First-principles data

When a gain peak (mostly the symmetric B-H stretch of BH2 bonded to two Si) in the infrared difference spectrum (after less before, reacting groups only, field normal to the surface, 20 cm-1 line width) of the step B2H6(g) → BH3* + BH3(g) (at the two atoms of one dimer (bare Si and bare Si)) on Si(001)-(2×1) surface terminated with hydrogen except at the reaction site (lateral cell size 2.4 nm²) is calculated with r2SCAN+rVV10 (remark: not checked against measurements; the product may have lower forms), the infrared intensity gained (per cell, as that of one line of the same height) is 22 km/mol. When a Ge dangling bond (backed by three Ge) with added OH near the interface of HfO2 on Ge(001) (0.6 Å into the Ge from interface 2, the lower (001) face of Ge against HfO2) is calculated with r2SCAN (remark: one site in one model; the site was built around H, so may be tight; a lower structure may be missing; the passivant also bonds to other atoms; a nearby site is lower; a lower state of another sort isn't counted; its depth differs with its charge; not checked against measurements), the binding energy (positive if bound) relative to a free OH radical (charge 0 before and after) is 4.36 eV, the binding energy (positive if bound) relative to a free OH radical (Fermi level at the VBM of Ge) is 4.12 eV, the binding energy (positive if bound) relative to a free OH radical (Fermi level at mid-gap of Ge) is 3.99 eV and the binding energy (positive if bound) relative to a free OH radical (Fermi level at the CBM of Ge) is 3.85 eV. We ran RPBE on rescaled rev-vdW-DF2 geometries on subsurface interstitial C under the Al-terminated NiAl(100) surface (1.5 C atoms/nm², most stable site 2.15 to 4.3 Å deep) (remark: the same calculation in rev-vdW-DF2 missed its lab check on pure metals; the clean slab may be magnetic) and found that its absorption energy (C taken from gaseous CH4 minus 2 H2, negative if exothermic) is 4.18 eV. When the Ta–Sn complex (Ta(Hf)–Sn(Hf)) in baddeleyite-type hafnium oxide (spin magnetic moments of 1 and 0 μB in charge states 0 and -1, respectively) is calculated with DD-r2SCAN (remark: one charge is never the lowest (negative U); the host also self-traps holes; such values missed their lab check), the vertical emission energy if radiative (hole capture at charge -1) is 3.41 eV and the vertical photoionization energy (hole release from charge 0) is 5.68 eV. We ran ωB97M-V/SMD//B3LYP-D4 with 12 explicit outer waters plus a DLPNO-CCSD(T) correction found without them on the reaction of [Sn(C2O4)(OH)2(H2O)2] with C2H2O4 in water to give [Sn(C2O4)2(H2O)2] and 2 H2O (ligand, in any protonation state: oxalate) (remark: not checked against measurements, and ωB97M-V/SMD's mean absolute error on binding constants is 2.5 log units) and found that its log10 of the equilibrium constant at 25 °C is 5.1. We ran PBEsol with a finer k-mesh on r2SCAN+rVV10 geometries on a shorted parallel-plate capacitor made of (0001)-oriented WZ Al0.86Sc0.14N and (111)-oriented, nitrogen-terminated NbN electrodes (8 cation layers thick, ordered alloy with zigzag minority-cation chains, rock-salt NbN strained to match the film, single domain) (remark: the same calculation in r2SCAN+rVV10 missed its lab check; an electrode reconstructed; an interface reacted; includes any change in the interface's bonding) and found that its change in the electron barrier on polarization switching (pointing away from the electrode minus toward it) is 0.55 eV. We ran RPBE//rev-vdW-DF2 on the elementary step Ir(CH2CHCH2)(CO)3* → Ir(CH2CHCH)(CO)3* + H* on NH-covered Ir(111) with 5.6 preadsorbed NH per nm² (simulation cell of 1.61 nm² in the surface plane) (remark: the layer has a lower arrangement that the search missed; the barrier may be far too high, as the path may not begin at the reactant's lowest pose; the layer rearranges into a higher form than its reference, and a lower one may exist; the search may have missed a lower arrangement of the layer) and found that its energy of the transition state relative to the gas-phase reactant is 0.52 eV. When F⁻-induced Si–O bond scission in the SiO2 model cluster Si(OSiH3)(OH)2-OSiH3 in water (4 additional explicit water molecules, 1 M etchant, associative mechanism) is calculated with r2SCAN-D4/SMD//B3LYP-D4 (remark: this method missed its lab check; the change with temperature is unreliable), the log10 of the Eyring rate per bond in s⁻¹ (80 °C, 1 mol/L of etchant) is 3.7. We ran r2SCAN on cleavage through a sheet of Fe on Al sites in the (10-10) plane of AlN (P63mc) (wurtzite structure, 1.62 Fe per nm² or 1 per 4 primitive cells of the plane, neutral cell, cut between atomic planes 1.79 Å apart, with Al and N outermost on both sides) (remark: on a k-mesh that may miss the band edges) and found that its theoretical band gap (at a rigid opening of 0.25 Å) is 2.07 eV, its theoretical band gap (at a rigid opening of 0.45 Å) is 1.94 eV, its theoretical band gap (at a rigid opening of 0.65 Å) is 1.76 eV, its theoretical band gap (at a rigid opening of 0.9 Å) is 1.55 eV, its theoretical band gap (at a rigid opening of 1.4 Å) is 1.27 eV and its theoretical band gap (at a rigid opening of 2.2 Å) is 1.08 eV. When Zr on Si's site near the interface of orthorhombic Hf0.5Zr0.5O2(100) on amorphous SiO2 (1.1 Å into the amorphous SiO2 from interface 1, at a site bonded to 4 O, Fermi level at the VBM of orthorhombic Hf0.5Zr0.5O2, against hcp Zr and Si) is calculated with HISS (remark: one site in one model; a hybrid's energy for a metal is a doubtful reference; not checked against measurements), the formation energy (charge +2) is -4.85 eV, the formation energy (charge +1) is -2.44 eV, the formation energy (charge 0) is -1.15 eV and the formation energy (charge -1) is 5.09 eV. We ran r2SCAN+rVV10 + transition-state theory with a kT/h prefactor on a Ge dangling bond (backed by three Ge) near the interface of GeO2 on Ge(001) (0.9 Å into the Ge from interface 1, total charge 0, reaction: Ge-F + H2O → Ge-OH + HF) (remark: one path at one site in one model; HSE06 and r2SCAN have different tops; not checked against measurements) and found that its log10 of the zero-point-corrected forward rate per second (at 125 °C) is 1.3, its log10 of the zero-point-corrected forward rate per second (at 400 °C) is 6.3, its log10 of the zero-point-corrected reverse rate per second (at 125 °C) is 3.9 and its log10 of the zero-point-corrected reverse rate per second (at 400 °C) is 7.8. We ran RPBE on an Os adatom on Ru(0001) (remark: the same calculation in r2SCAN+rVV10 missed its lab check on barriers) and found that its hopping diffusion barrier in the easiest direction is 0.650 eV.